Simulation summary

Compound; Symmetry; Case; expt.; Method; Remark; Result
SnGe3O8; P2; -1% uniaxial strain along [001]; -; GGA-PBEsol; doubtful; hole mass (harmonic mean over directions) 1.095 m_e
hexagonal Y2O3; P-3m1; -; -; rSCAN; -; hole mass (harmonic mean over directions) 0.930 m_e
In2Sc2YN5; Immm; +1.6% isotropic strain within the (001) plane; -; GGA-PBE; doubtful; hole mass (harmonic mean over directions) 0.263 m_e
TaLiO3; R-3c; +4.5% isotropic strain within the (0001) plane; -; r²SCAN; -; "hole mass (harmonic mean over directions) 2.071 m_e; mean in-plane stress, positive in tension 11.13 GPa"
ordered W0.5Mo0.5Se2; P-6m2; -1% isotropic strain within the (0001) plane; -; DFT-LDA; -; "hole mass (harmonic mean over directions) 0.971 m_e; energy relative to the unstrained cell 3.238 meV/atom; mean in-plane stress, positive in tension -2.556 GPa"
AlGa2InO6; R3; +1% biaxial strain in (0001), no Poisson relaxation; -; PW91; -; hole mass (harmonic mean over directions) 1.753 m_e
ordered W0.75Mo0.25Se3; P4; -; -; PBE+U; -; hole mass (harmonic mean over directions) 0.843 m_e
trigonal Se; P3_221; +2.4% isotropic strain within the (0001) plane; unstrained Se (trigonal, P3121): hole mass 1.4 m_e (density-of-states); r2SCAN+D3(BJ); -; "hole mass (harmonic mean over directions) 0.412 m_e; energy relative to the unstrained cell 0.558 meV/atom; mean in-plane stress, positive in tension 0.461 GPa"